Computed values

* LaPd2Al2 in No. 129: DFT (r2SCAN) volume 19.7 Å³/atom
* (001)-oriented SrTa2Ir2 surface in No. 139: DFT (r2SCAN) (remark: on (001), next to Ir) r2SCAN energy of CH4 fragments coadsorbed on neighboring sites -1.11 eV
* (001)-oriented La5CS4 surface in No. 87: RPBE adsorption energy of atomic nitrogen at the GGA-RPBE level -1.51 eV
* LaCu3 in No. 62: DFT (r2SCAN) modulus of rigidity 23 GPa, tensile modulus 63 GPa
* TlHP2O7 in No. 14: r2SCAN+rVV10 net magnetic moment μ 0.00 μB/atom
* SrSiN2 in P21/c: the study of doping limits (r2SCAN, against HSE06's band edges) n-type doping limit below the CBM 0.44 eV, p-type Fermi-level pinning energy above the valence-band maximum 0.12 eV
* LiAgF2 in No. 166: G0W0 with the Bethe-Salpeter equation (from r2SCAN) (remark: estimated for the indirect exciton, with the direct one at 4.04 eV) calculated optical band gap (G0W0-BSE) 2.41 eV
* LiCaAsO4 in No. 63: hybrid DFT (HSE06) calculated minimum direct energy gap 5.60 eV
* Ba3La4O9 in No. 146: hybrid DFT (HSE06) ΔEf -3.12 eV atom⁻¹
* (11-21)-oriented GdMgGa surface in No. 189: DFT (r2SCAN) surface energy per unit area 1.12 J/m²
* In2GeSe4 in No. 12: DFT (r2SCAN) mass density 5.78 g/cm³, decomposition energy ΔEd (compound minus competing phases) 80 meV per atom, cohesive energy 3.18 eV atom⁻¹
* CaYGa3O7 in No. 35: DFT (r2SCAN) mass density 4.71 g/cm³, decomposition energy ΔEd (compound minus competing phases) 57 meV per atom, cohesive energy 5.54 eV atom⁻¹